Relaxed structures from a DFT study of one N2 molecule in amorphous GeSe

They can include metastable forms, forms that only their symmetry keeps from distorting, and reference structures, such as a clean host or a free molecule. Many lattices were held, and may come from another functional. Learned potentials proposed many of the starting structures, and made any amorphous part.

A cell of the film with one added N2 (52 Ge, 2 N and 52 Se atoms), relaxed in r2SCAN+rVV10:
106
Lattice="14.0916 0.0484 0.2731 0.0524 14.2498 0.4409 0.2779 0.4466 14.1601" pbc="T T T"
Se 2.871 1.508 0.331
Se 6.047 2.164 0.302
Se 13.555 0.542 0.393
Se 10.546 6.377 0.523
Ge 3.393 6.73 0.706
Ge 0.697 2.428 0.81
Ge 0.847 6.366 0.779
Se 8.602 13.566 0.924
Ge 8.064 3.345 1.143
Se 2.11 10.706 1.402
Se 11.438 3.322 1.674
Ge 8.795 1.092 1.98
Ge 3.412 8.839 2.193
Ge 4.49 1.551 2.372
Ge 8.514 11.651 2.469
Se 3.699 5.172 2.69
Ge 6.054 6.339 2.695
Se 5.609 9.714 2.718
Se 4.488 13.321 2.692
Ge 13.246 6.511 2.936
Se 12.736 8.833 2.978
Ge 10.979 1.418 3.077
Se 0.565 2.582 3.183
Se 0.711 13.06 3.163
Se 7.439 4.251 3.394
Se 8.956 7.929 3.37
Ge 11.575 4.784 3.523
Ge 13.276 0.593 3.718
Ge 6.564 12.844 3.716
Se 7.357 0.794 3.945
Se 10.357 12.499 4.002
Ge 9.332 5.685 4.089
Se 2.368 8.397 4.392
Se 0.252 5.867 4.787
Ge 3.321 6.08 5.117
Ge 5.815 9.255 5.063
Se 3.105 0.721 5.184
Se 5.83 6.731 5.175
Se 10.359 2.024 5.298
Ge 12.101 8.845 5.291
Ge 8.343 9.156 5.369
Ge 12.843 3.802 5.472
Ge 10.351 10.634 5.532
Ge 1.372 13.222 5.452
Se 6.221 12.194 6.021
Se 13.892 10.267 6.113
Ge 9.132 14.064 6.086
Ge 3.588 9.549 6.2
Ge 9.1 5.675 6.524
Se 13.477 14.403 6.508
Ge 1.639 2.19 6.806
Ge 13.028 7.088 6.945
Ge 2.597 11.728 7.054
Ge 4.406 13.466 7.123
Se 11.402 5.119 7.179
Se 9.076 7.916 7.282
Se 3.652 3.572 7.703
Se 10.618 11.609 7.716
Se 7.305 0.697 7.802
Ge 7.581 4.109 7.849
Se 3.847 8.003 7.959
N 6.594 9.582 8.136
Ge 12.873 10.84 8.18
Ge 1.729 6.729 8.378
Se 1.651 0.447 8.64
N 7.134 10.463 8.558
Se 10.956 0.49 8.743
Ge 4.904 0.422 8.851
Ge 1.027 11.216 8.952
Se 13.574 3.583 9.173
Ge 9.551 3.915 9.443
Se 6.651 5.803 9.486
Ge 0.785 8.771 9.547
Se 12.452 8.895 9.527
Ge 8.72 0.541 9.622
Ge 11.529 2.554 9.795
Ge 2.959 3.748 9.936
Se 4.992 12.244 9.942
Ge 1.02 2.165 10.149
Se 10.405 5.881 10.518
Se 2.645 5.968 10.593
Ge 9.07 9.714 10.55
Ge 8.394 7.183 10.683
Se 8.401 2.503 11.184
Se 4.603 2.676 11.33
Ge 0.843 11.967 11.361
Ge 6.581 4.248 11.512
Se 8.742 12.897 11.479
Ge 6.511 12.05 11.713
Ge 1.171 9.534 11.896
Se 7.01 9.761 11.987
Se 12.897 13.162 12.048
Ge 13.625 1.105 12.173
Se 11.624 2.327 12.16
Se 3.531 9.529 12.311
Se 2.448 13.324 12.434
Ge 12.088 7.535 12.601
Se 10.613 9.606 12.561
Se 7.655 6.677 13.037
Ge 9.6 5.03 13.379
Ge 4.349 3.989 13.611
Se 0.717 4.786 13.58
Ge 3.59 11.592 13.567
Se 5.705 12.66 13.881
Se 13.98 8.69 14.052
Ge 8.932 8.647 14.223

A cell of the film with one added N2 (52 Ge, 2 N and 52 Se atoms), relaxed in r2SCAN+rVV10:
106
Lattice="14.0916 0.0484 0.2731 0.0524 14.2498 0.4409 0.2779 0.4466 14.1601" pbc="T T T"
Se 13.624 0.629 0.434
Se 2.881 1.593 0.419
Se 6.045 2.171 0.422
Se 10.675 6.496 0.543
Ge 3.282 6.899 0.597
Ge 0.763 6.491 0.746
Ge 0.717 2.548 0.852
Se 8.619 13.613 0.99
Ge 8.076 3.363 1.203
Se 2.085 10.884 1.266
Se 11.434 3.405 1.73
Ge 8.796 1.131 2.06
Ge 3.318 8.985 2.121
Ge 5.978 6.334 2.336
Ge 4.484 1.598 2.48
Se 3.598 5.246 2.511
Ge 8.506 11.701 2.533
Se 5.539 9.871 2.551
Se 4.497 13.374 2.753
Ge 13.156 6.612 2.908
Se 12.666 8.942 2.986
Ge 10.972 1.507 3.14
Se 0.543 2.739 3.218
Se 0.767 13.241 3.194
Se 7.325 4.336 3.366
Se 8.95 7.964 3.367
Ge 11.502 4.886 3.578
Ge 13.286 0.74 3.743
Ge 6.562 12.887 3.806
Se 7.346 0.848 4.019
Se 10.362 12.544 4.036
Ge 9.229 5.735 4.155
Se 2.295 8.52 4.356
Se 0.233 5.983 4.729
Se 5.76 6.868 4.733
Ge 3.246 6.158 4.908
Ge 5.77 9.347 4.87
Se 3.218 0.826 5.279
Ge 12.091 8.959 5.313
Ge 8.262 9.249 5.301
Se 10.341 2.126 5.357
Ge 12.817 3.965 5.527
Ge 1.384 13.437 5.478
Ge 10.288 10.684 5.555
Ge 3.59 9.828 6.048
Se 13.446 0.36 6.093
Se 13.793 10.493 6.065
Se 6.233 12.209 6.121
Ge 9.144 14.132 6.147
Ge 9.022 5.778 6.618
Ge 1.767 2.293 6.872
Ge 13.063 7.231 6.954
Ge 2.516 11.881 7.01
Se 11.376 5.337 7.232
Ge 4.42 13.492 7.229
Se 8.742 8.039 7.301
N 5.051 6.232 7.355
Se 10.485 11.656 7.743
Se 3.903 3.341 7.801
Se 7.41 0.721 7.924
N 5.588 7.055 7.89
Ge 7.666 4.08 8.01
Ge 12.768 10.948 8.172
Ge 2.044 7.027 8.278
Se 3.624 9.048 8.297
Se 1.609 0.497 8.646
Se 11.114 0.46 8.778
Ge 0.953 11.278 8.881
Se 13.673 3.675 9.223
Se 12.363 8.896 9.391
Ge 9.662 3.864 9.546
Ge 0.712 8.838 9.465
Ge 5.148 14.431 9.469
Ge 8.89 0.452 9.697
Ge 11.673 2.545 9.812
Se 5.503 11.96 9.778
Ge 3.123 3.814 9.948
Se 6.841 5.598 9.881
Ge 1.143 2.244 10.172
Se 2.806 6.081 10.493
Ge 8.921 9.588 10.456
Se 10.567 5.792 10.669
Ge 8.55 7.071 10.871
Se 8.61 2.362 11.285
Ge 0.915 12.031 11.275
Se 4.676 2.763 11.481
Se 8.961 12.814 11.569
Ge 6.823 4.056 11.83
Ge 1.199 9.607 11.824
Ge 6.72 11.972 11.758
Se 7.054 9.67 12.142
Se 2.679 13.349 12.139
Ge 13.781 1.161 12.208
Se 11.774 2.358 12.178
Se 13.024 13.204 12.185
Se 3.557 9.534 12.269
Se 10.613 9.602 12.382
Ge 12.144 7.574 12.574
Se 7.785 6.659 13.191
Ge 9.764 5.031 13.527
Ge 3.648 11.648 13.457
Se 0.739 4.872 13.568
Ge 4.38 4.06 13.74
Se 5.769 12.707 13.82
Se 13.965 8.836 13.986
Ge 8.999 8.774 14.181

A cell of the film with one added N2 (52 Ge, 2 N and 52 Se atoms), relaxed in r2SCAN+rVV10:
106
Lattice="13.6775 -0.109 0.2481 -0.1084 13.5992 -0.0274 0.2457 -0.0335 14.3749" pbc="T T T"
Se 0.547 7.701 0.053
Ge 9.523 11.348 0.223
Se 2.572 4.649 0.396
Se 6.13 3.737 0.529
Se 4.266 8.509 0.522
Ge 12.93 9.599 0.545
Se 13.255 1.639 0.811
Ge 3.637 12.276 0.808
Se 9.473 1.706 0.888
Se 11.399 5.126 0.946
Se 7.235 10.792 1.407
Se 1.597 11.287 1.443
Ge 3.631 2.071 1.912
Ge 7.038 8.318 2.086
Ge 0.2 5.647 2.308
Ge 6.056 5.214 2.638
Se 10.773 11.544 2.722
Se 4.631 13.476 2.651
Ge 13.543 2.984 2.785
Ge 12.035 9.369 2.904
Ge 9.375 2.559 3.108
Se 8.508 4.801 3.089
Se 1.662 1.727 3.561
Se 9.092 8.427 3.672
Ge 2.142 10.709 3.732
Se 3.143 8.55 3.927
Se 5.061 3.283 3.956
Se 2.199 5.469 4.027
Ge 5.446 8.987 3.965
Se 7.951 0.99 4.175
Se 11.512 2.462 4.322
Se 12.175 6.251 4.262
Se 0.065 9.758 4.441
Ge 9.114 10.875 4.473
N 12.956 13.18 4.667
Se 5.693 11.28 4.771
Ge 3.526 12.629 4.83
Ge 2.78 3.398 5.211
Ge 8.603 6.697 5.444
N 13.51 12.696 5.505
Ge 0.575 6.623 5.617
Se 6.07 7.24 5.635
Ge 9.745 0.207 5.812
Ge 11.124 4.528 5.798
Ge 6.81 3.016 5.88
Se 10.811 10.415 6.409
Se 5.556 1.016 6.691
Ge 6.921 10.244 6.761
Se 13.467 4.066 6.902
Ge 9.876 8.276 7.181
Se 9.309 2.17 7.253
Se 8.067 12.505 7.395
Se 1.79 1.048 7.542
Se 2.71 6.962 7.735
Se 5.944 4.697 8.014
Ge 5.23 7.178 8.107
Se 12.176 7.788 8.119
Se 1.305 10.72 8.065
Se 4.922 10.496 8.179
Se 11.886 13.336 8.192
Ge 3.982 1.446 8.421
Se 9.636 5.095 8.564
Ge 10.057 11.43 8.673
Se 8.534 8.822 9.11
Ge 1.626 12.851 9.127
Ge 7.256 0.452 9.167
Ge 10.753 1.73 9.165
Ge 4.195 3.723 9.279
Ge 13.546 4.39 9.289
Ge 2.265 5.291 9.37
Ge 12.609 9.999 9.383
Ge 11.558 5.957 9.624
Ge 5.814 11.917 9.894
Ge 2.457 9.311 10.032
Ge 8.199 6.438 10.134
Ge 3.806 13.284 10.187
Ge 13.15 13.438 10.287
Se 9.401 0.136 10.569
Ge 13.23 2.336 10.707
Se 5.513 8.224 11.16
Se 13.705 8.659 11.173
Se 7.487 3.46 11.439
Se 2.549 6.327 11.516
Ge 10.505 9.221 11.458
Ge 5.068 3.29 11.566
Se 10.318 6.636 11.607
Se 1.648 2.639 11.7
Ge 6.234 10.419 11.855
Se 2.567 11.052 11.968
Se 11.365 3.038 12.108
Se 8.607 10.695 12.149
Se 12.299 12.277 12.168
Ge 4.554 0.94 12.252
Ge 0.287 10.667 12.495
Ge 8.545 1.397 12.553
Ge 1.277 4.738 12.878
Se 6.571 -0.034 13.051
Ge 5.666 7.141 13.276
Ge 4.765 4.831 13.447
Ge 12.903 6.142 13.363
Ge 8.477 4.521 13.747
Se 7.986 6.962 13.694
Se 2.962 0.477 14.011
Se 10.881 9.046 14.082
Ge 5.542 10.564 14.271
Ge 11.663 2.887 14.48

A cell of the film with one added N2 (52 Ge, 2 N and 52 Se atoms), relaxed in r2SCAN+rVV10:
106
Lattice="13.6775 -0.109 0.2481 -0.1084 13.5992 -0.0274 0.2457 -0.0335 14.3749" pbc="T T T"
Ge 8.487 4.622 0.194
Se 0.522 7.845 0.176
Ge 9.509 11.25 0.172
Se 4.208 8.463 0.316
Se 2.712 4.76 0.476
N 13.062 12.655 0.533
Se -0.005 2.304 0.604
Se 6.133 3.55 0.632
Ge 12.831 9.721 0.727
Se 9.788 1.703 0.879
Ge 3.844 12.193 0.865
Se 11.422 5.295 0.971
Se 7.242 10.627 1.273
Se 2.159 10.744 1.77
Ge 3.697 2.095 2.094
Ge 6.805 8.261 2.208
Ge 0.371 5.944 2.534
Ge 5.959 5.108 2.62
Se 10.244 11.717 2.677
Se 4.794 13.487 2.681
Se 8.552 4.769 2.821
Ge 13.69 3.311 2.974
Ge 9.526 2.539 3.075
Ge 3.189 8.724 3.335
Ge 12.214 10.312 3.275
Se 9.058 8.234 3.504
Se 1.701 1.991 3.845
Ge 1.672 11.638 4.049
Se 13.193 12.432 4.035
Se 8.063 1.064 4.147
Se 5.101 3.27 4.076
Se 2.334 5.786 4.228
Se 5.016 10.39 4.191
Se 11.637 2.593 4.317
Se 12.255 6.458 4.411
Ge 8.784 10.596 4.439
Se 1.351 9.348 4.822
Ge 3.943 12.539 4.927
Ge 2.894 3.648 5.404
Ge 8.548 6.574 5.385
Ge 9.884 0.165 5.736
Se 6.095 7.271 5.719
Ge 11.188 4.635 5.86
Ge 0.548 6.616 5.901
Ge 6.986 3.136 6.069
Ge 6.496 9.792 6.141
Se 10.757 10.216 6.152
Se 5.774 1.099 6.758
Se 13.5 4.003 6.999
Ge 9.833 8.129 7.031
Se 9.463 2.135 7.15
Se 8.172 12.416 7.173
Se 2.003 0.926 7.41
Se 2.779 6.908 7.808
Se 4.779 10.329 7.921
Se 12.062 13.308 7.99
Se 6.012 4.656 8.148
Se 12.005 7.605 8.06
Ge 5.303 7.158 8.157
Se 1.29 10.737 8.153
Ge 4.108 1.409 8.44
Ge 10.152 11.456 8.392
Se 9.629 4.798 8.671
Se 8.374 8.568 8.921
Ge 7.415 0.295 9.023
Ge 10.886 1.664 9.097
Ge 1.77 12.841 9.11
Ge 4.232 3.662 9.388
Ge 13.59 4.393 9.383
Ge 2.33 5.277 9.484
Ge 11.492 5.854 9.647
Ge 12.482 10.046 9.568
Ge 5.897 11.692 9.589
Ge 2.459 9.266 9.99
Ge 3.977 13.165 10.132
Ge 8.141 6.029 10.204
Ge 13.264 13.443 10.152
Se 9.575 0.043 10.482
Ge 10.111 9.065 10.666
Ge 13.3 2.326 10.776
Se 13.709 8.493 11.121
Se 5.813 7.972 11.203
Se 7.543 3.312 11.456
Ge 5.166 3.125 11.626
Se 2.705 6.318 11.612
Se 10.305 6.661 11.618
Se 12.285 11.843 11.615
Ge 6.301 10.298 11.673
Se 1.711 2.644 11.772
Se 8.683 10.478 12.022
Se 2.626 10.952 11.953
Se 11.462 3.096 12.157
Ge 4.67 0.743 12.267
Ge 8.675 1.305 12.511
Ge 0.365 10.445 12.52
Se 6.618 13.389 12.943
Ge 1.363 4.783 12.987
Ge 12.975 6.267 13.39
Ge 5.856 7.019 13.392
Ge 4.889 4.717 13.48
Se 3.07 0.321 14.064
Ge 5.602 10.491 14.104
Se 10.951 9.048 14.205
Se 8.053 7.111 14.406
Ge 11.871 3.062 14.52
N 12.379 13.06 14.469

A cell of the film with one added N2 (52 Ge, 2 N and 52 Se atoms), relaxed in r2SCAN+rVV10:
106
Lattice="13.6775 -0.109 0.2481 -0.1084 13.5992 -0.0274 0.2457 -0.0335 14.3749" pbc="T T T"
Se 4.156 8.495 0.197
Ge 8.49 4.738 0.357
Se 2.7 4.682 0.472
Se 0.427 7.772 0.533
Se 6.165 3.579 0.586
Ge 3.79 12.164 0.662
Se 12.971 1.318 0.765
Ge 12.872 9.791 0.869
Se 11.417 4.805 1.037
Se 7.208 10.704 1.153
Ge 3.757 1.982 1.563
Se 2.154 10.743 1.56
Ge 6.716 8.378 2.065
Ge 0.383 5.519 2.326
Se 4.912 13.465 2.327
Ge 13.431 2.827 2.618
Ge 5.866 5.032 2.664
Se 10.386 11.831 2.719
Ge 9.611 2.444 2.831
Se 1.695 1.472 3.001
Se 8.416 4.755 2.976
Ge 12.241 10.255 3.374
Se 8.782 8.377 3.597
Ge 3.998 8.657 3.735
Se 5.018 2.975 3.875
Ge 1.923 11.432 3.893
Se 2.296 5.398 4.008
Se 8.041 1.046 4.178
Se 12.346 6.254 4.192
Se 5.404 10.784 4.256
Se 13.407 12.182 4.309
Ge 8.953 10.762 4.421
Se 11.652 2.386 4.476
Ge 3.955 12.83 4.602
Ge 2.581 2.957 4.808
Se 1.944 9.251 4.96
Se 5.396 7.111 5.325
Ge 6.98 2.93 5.63
Ge 9.977 0.308 5.659
Ge 11.267 4.559 5.747
Ge 0.69 6.506 5.675
Ge 7.657 7.908 5.771
Se 10.842 10.129 6.174
Ge 6.689 10.33 6.301
N 4.52 4.474 6.383
Se 5.774 1.056 6.839
N 3.485 4.261 6.775
Se 13.549 4.052 6.983
Ge 10.186 7.745 7.015
Se 8.166 12.34 7.16
Se 9.266 2.035 7.346
Se 1.988 1.075 7.532
Se 4.845 10.627 7.833
Se 2.721 7.103 7.951
Ge 5.235 7.399 7.968
Se 1.458 10.799 8.203
Se 12.027 13.251 8.152
Se 12.488 7.858 8.265
Ge 10.179 11.268 8.338
Ge 4.125 1.563 8.512
Se 6.23 5.049 8.522
Se 9.922 5.012 8.625
Ge 7.495 0.519 8.796
Se 8.658 8.529 8.919
Ge 10.974 1.709 9.115
Ge 1.769 12.922 9.184
Ge 13.726 4.439 9.358
Ge 4.385 3.851 9.474
Ge 2.413 5.379 9.559
Ge 12.633 10.031 9.605
Ge 5.989 11.828 9.603
Ge 11.762 6.017 9.723
Ge 4.011 13.239 10.126
Ge 8.35 6.213 10.202
Ge 2.497 9.397 10.181
Ge 13.252 13.442 10.318
Se 9.734 0.132 10.66
Ge 13.38 2.372 10.706
Ge 10.294 9.131 10.701
Se 5.859 7.937 11.102
Se 7.599 3.345 11.371
Se 13.793 8.724 11.381
Ge 6.367 10.245 11.571
Ge 5.196 3.204 11.675
Se 2.675 6.413 11.705
Se 10.581 6.801 11.682
Se 1.72 2.722 11.821
Se 11.541 3.323 11.956
Se 8.748 10.482 12.006
Se 2.627 11.143 12.064
Ge 4.679 0.837 12.215
Se 12.397 12.293 12.21
Ge 8.494 1.338 12.305
Ge 0.36 10.716 12.721
Ge 1.339 4.844 13.006
Se 6.624 13.449 12.957
Ge 5.85 7.05 13.329
Ge 4.915 4.762 13.51
Ge 12.916 6.24 13.642
Se 3.015 0.375 13.921
Ge 5.582 10.479 13.953
Ge 11.591 2.691 14.232
Se 8.044 7.205 14.335
Se 10.985 8.981 14.415
Se 9.474 1.543 14.527
Ge 9.823 11.164 14.502

A cell of the film with one added N2 (52 Ge, 2 N and 52 Se atoms), relaxed in r2SCAN+rVV10:
106
Lattice="13.6775 -0.109 0.2481 -0.1084 13.5992 -0.0274 0.2457 -0.0335 14.3749" pbc="T T T"
Se 4.1 8.473 0.189
Ge 9.485 11.189 0.152
Se 2.626 4.767 0.395
Se 6.047 3.537 0.502
Se 0.333 7.735 0.477
Ge 3.706 12.239 0.65
Ge 12.766 9.726 0.906
Se 12.993 1.254 0.975
Se 11.428 4.771 1.012
Se 7.107 10.69 1.193
Se 2.117 10.772 1.559
Ge 3.607 2.111 1.838
Ge 6.642 8.346 2.071
Se 4.924 -0.034 2.353
Ge 0.347 5.477 2.365
Ge 5.993 5.026 2.582
Se 8.508 4.559 2.665
Se 10.376 11.84 2.669
Ge 9.611 2.221 2.825
Ge 13.438 2.804 2.845
Ge 12.194 10.256 3.394
Se 1.706 1.735 3.638
Se 8.687 8.469 3.637
Ge 4.078 8.93 3.767
Ge 1.849 11.525 3.856
Se 5.041 3.119 3.962
Se 7.989 0.88 4.143
Se 2.314 5.626 4.079
Se 12.293 6.226 4.178
Se 13.335 12.262 4.209
Ge 8.924 10.874 4.405
Se 5.379 11.099 4.377
Se 11.607 2.321 4.54
Ge 3.757 13.068 4.569
Se 1.953 9.363 4.943
Ge 2.823 3.457 5.234
Se 5.343 7.293 5.34
N 7.634 5.052 5.361
Ge 0.627 6.652 5.695
Ge 9.829 0.211 5.756
Ge 6.806 2.582 5.843
Ge 11.305 4.53 5.798
N 8.507 5.471 5.928
Ge 7.571 8.208 5.855
Se 10.839 10.181 6.231
Ge 6.523 10.478 6.416
Se 5.571 0.685 6.938
Se 13.607 4.123 6.976
Ge 10.163 7.824 6.983
Se 9.162 2.015 7.333
Se 8.084 12.29 7.301
Se 1.786 0.835 7.481
Se 2.621 6.991 7.835
Se 5.805 4.641 7.893
Ge 5.136 7.15 7.919
Se 4.741 10.463 8.009
Se 11.91 13.2 8.176
Se 12.425 7.809 8.347
Se 1.314 10.618 8.257
Ge 10.172 11.211 8.434
Ge 3.876 1.363 8.499
Se 9.959 4.896 8.622
Se 8.65 8.523 8.925
Ge 7.279 0.357 8.968
Ge 10.834 1.665 9.129
Ge 4.141 3.692 9.245
Ge 1.595 12.762 9.201
Ge 13.63 4.384 9.372
Ge 2.283 5.312 9.474
Ge 12.592 9.975 9.641
Ge 5.776 11.813 9.722
Ge 11.686 5.961 9.79
Ge 8.289 6.14 10.013
Ge 3.783 13.17 10.238
Ge 2.357 9.266 10.299
Ge 13.121 13.358 10.352
Se 9.621 0.094 10.69
Ge 13.321 2.293 10.699
Ge 10.212 9.07 10.793
Se 5.86 7.947 11.087
Se 7.488 3.343 11.257
Ge 5.073 3.218 11.5
Se 13.644 8.7 11.495
Se 2.646 6.369 11.594
Ge 6.303 10.25 11.625
Se 10.27 6.645 11.679
Se 1.644 2.707 11.826
Se 11.52 3.199 12.01
Se 8.67 10.504 12.014
Se 2.517 11.074 12.112
Ge 4.542 0.888 12.237
Ge 8.398 1.371 12.292
Se 12.3 12.333 12.324
Ge 0.235 10.72 12.8
Ge 1.267 4.876 12.94
Se 6.509 13.488 12.933
Ge 5.806 7.038 13.304
Ge 4.827 4.749 13.397
Ge 12.811 6.209 13.588
Se 2.907 0.455 13.978
Ge 5.49 10.494 13.99
Ge 11.655 2.612 14.31
Se 7.974 7.12 14.348
Se 10.881 8.965 14.425
Se 9.46 1.526 14.522
Ge 8.684 4.525 14.5

A cell of the film (52 Ge and 52 Se atoms), relaxed in r2SCAN+rVV10:
104
Lattice="13.6775 -0.109 0.2481 -0.1084 13.5992 -0.0274 0.2457 -0.0335 14.3749" pbc="T T T"
Ge 8.483 4.614 0.231
Ge 9.552 11.305 0.183
Se 0.434 7.855 0.332
Se 4.208 8.476 0.303
Se 2.664 4.721 0.436
Se 6.124 3.566 0.634
Se 9.534 1.697 0.74
Ge 12.836 9.832 0.727
Ge 3.851 12.184 0.845
Se 13.355 1.583 0.905
Se 11.511 5.045 1.019
Se 7.257 10.663 1.271
Se 2.175 10.736 1.764
Ge 3.705 2.049 2.053
Ge 6.833 8.305 2.217
Ge 0.353 5.717 2.388
Se 4.832 13.469 2.64
Ge 5.964 5.101 2.653
Se 10.265 11.81 2.667
Ge 13.65 3.023 2.842
Se 8.543 4.73 2.861
Ge 9.518 2.455 3.037
Ge 12.214 10.36 3.245
Ge 3.194 8.712 3.339
Se 9.089 8.307 3.507
Se 1.737 1.848 3.794
Ge 1.688 11.638 4.039
Se 13.225 12.46 4.021
Se 5.097 3.227 4.071
Se 2.328 5.697 4.134
Se 8.043 1.036 4.195
Se 5.024 10.379 4.196
Se 11.63 2.467 4.329
Se 12.294 6.343 4.288
Ge 8.795 10.68 4.426
Se 1.348 9.346 4.81
Ge 3.966 12.546 4.893
Ge 2.874 3.578 5.349
Ge 8.618 6.616 5.367
Se 6.155 7.28 5.726
Ge 9.873 0.199 5.8
Ge 11.189 4.566 5.773
Ge 0.584 6.582 5.782
Ge 6.961 3.08 6.029
Ge 6.522 9.812 6.148
Se 10.769 10.314 6.158
Se 5.756 1.059 6.804
Se 13.493 4.018 6.976
Ge 9.913 8.202 7.027
Se 9.424 2.165 7.213
Se 8.158 12.435 7.226
Se 1.957 0.899 7.436
Se 2.793 6.918 7.766
Se 4.803 10.332 7.927
Se 5.99 4.632 8.105
Ge 5.322 7.13 8.148
Se 12.117 7.773 8.123
Se 1.335 10.689 8.137
Se 12.029 13.307 8.058
Ge 10.127 11.489 8.445
Ge 4.061 1.389 8.464
Se 9.741 4.941 8.581
Se 8.431 8.635 8.914
Ge 7.389 0.337 9.044
Ge 10.881 1.683 9.125
Ge 1.724 12.807 9.129
Ge 4.222 3.661 9.371
Ge 13.611 4.41 9.356
Ge 2.343 5.3 9.448
Ge 12.55 10.004 9.508
Ge 5.884 11.713 9.602
Ge 11.564 5.939 9.671
Ge 8.206 6.141 10.121
Ge 2.446 9.265 10.061
Ge 3.932 13.139 10.162
Ge 13.24 13.431 10.234
Se 9.579 0.065 10.523
Ge 13.312 2.337 10.743
Ge 10.154 9.143 10.694
Se 5.857 7.971 11.205
Se 13.693 8.61 11.228
Se 7.548 3.347 11.437
Ge 5.165 3.142 11.611
Se 2.706 6.357 11.58
Se 10.316 6.706 11.613
Ge 6.319 10.302 11.671
Se 1.683 2.689 11.799
Se 8.694 10.521 12.035
Se 2.616 10.992 11.979
Se 12.312 12.175 12.006
Se 11.46 3.091 12.113
Ge 4.659 0.763 12.268
Ge 8.643 1.351 12.486
Ge 0.319 10.639 12.566
Ge 1.346 4.853 12.937
Se 6.619 13.421 12.941
Ge 5.868 7.024 13.402
Ge 4.882 4.72 13.477
Ge 12.929 6.28 13.484
Se 3.06 0.326 14.075
Ge 5.621 10.492 14.101
Se 10.963 9.09 14.237
Se 8.056 7.129 14.424
Ge 11.815 2.833 14.463

A cell of the film (52 Ge and 52 Se atoms), relaxed in r2SCAN+rVV10:
104
Lattice="13.6775 -0.109 0.2481 -0.1084 13.5992 -0.0274 0.2457 -0.0335 14.3749" pbc="T T T"
Se 9.258 1.604 0.215
Se 4.15 8.495 0.207
Ge 8.475 4.67 0.329
Se 2.662 4.723 0.421
Se 0.408 7.752 0.465
Se 6.102 3.548 0.583
Ge 3.793 12.232 0.702
Ge 12.835 9.744 0.881
Se 13.049 1.297 0.983
Se 11.447 4.818 1.045
Se 7.211 10.712 1.175
Se 2.155 10.78 1.553
Ge 3.678 2.07 1.899
Ge 6.711 8.38 2.085
Ge 0.329 5.491 2.347
Se 4.864 13.515 2.443
Ge 5.927 5.108 2.618
Se 10.37 11.774 2.72
Ge 9.599 2.381 2.87
Ge 13.494 2.815 2.868
Se 8.446 4.727 2.931
Ge 12.258 10.245 3.386
Se 8.775 8.341 3.627
Se 1.742 1.729 3.671
Ge 3.954 8.666 3.716
Ge 1.902 11.468 3.876
Se 5.059 3.2 4.022
Se 2.286 5.62 4.068
Se 8.019 1.035 4.193
Se 12.282 6.266 4.162
Se 13.396 12.244 4.212
Se 5.395 10.752 4.28
Se 11.622 2.362 4.54
Ge 8.965 10.726 4.453
Ge 3.933 12.788 4.693
Se 1.905 9.287 4.952
Se 5.356 7.049 5.249
Ge 2.808 3.48 5.259
Ge 9.886 0.21 5.682
Ge 11.198 4.58 5.72
Ge 0.598 6.644 5.69
Ge 6.98 3.001 5.798
Ge 7.624 7.837 5.785
Se 10.891 10.158 6.212
Ge 6.649 10.261 6.334
Se 5.757 1.042 6.831
Se 13.501 4.116 6.957
Ge 10.219 7.794 7.009
Se 8.107 12.28 7.201
Se 9.229 1.949 7.38
Se 1.917 0.907 7.477
Se 2.644 6.968 7.809
Ge 5.158 7.178 7.844
Se 4.817 10.5 7.89
Se 5.948 4.73 7.998
Se 1.385 10.69 8.248
Se 11.993 13.224 8.185
Se 12.453 7.821 8.337
Ge 10.162 11.249 8.387
Ge 4.03 1.427 8.461
Se 9.914 4.969 8.53
Ge 7.436 0.462 8.841
Se 8.667 8.551 8.899
Ge 10.924 1.663 9.163
Ge 1.714 12.829 9.198
Ge 4.237 3.733 9.293
Ge 13.65 4.381 9.345
Ge 2.325 5.309 9.474
Ge 12.612 10.004 9.639
Ge 5.926 11.784 9.629
Ge 11.682 5.946 9.74
Ge 8.288 6.174 10.015
Ge 3.947 13.187 10.163
Ge 2.419 9.305 10.252
Ge 13.224 13.398 10.344
Se 9.672 0.103 10.687
Ge 13.369 2.32 10.722
Ge 10.248 9.081 10.762
Se 5.891 7.92 11.11
Se 7.573 3.374 11.334
Ge 5.157 3.228 11.547
Se 13.705 8.706 11.454
Se 2.671 6.37 11.601
Se 10.322 6.656 11.643
Ge 6.329 10.239 11.604
Se 1.701 2.709 11.825
Se 11.565 3.216 12.04
Se 8.711 10.486 12.011
Se 2.591 11.088 12.084
Ge 4.644 0.873 12.219
Ge 8.485 1.377 12.332
Se 12.381 12.329 12.281
Ge 0.315 10.718 12.768
Ge 1.31 4.867 12.955
Se 6.596 13.488 12.951
Ge 5.834 7.035 13.335
Ge 4.883 4.735 13.46
Ge 12.86 6.236 13.595
Se 3.031 0.455 13.996
Ge 5.567 10.502 13.996
Ge 11.684 2.651 14.35
Se 8.016 7.172 14.369
Se 10.961 8.945 14.395
Ge 9.813 11.139 14.495
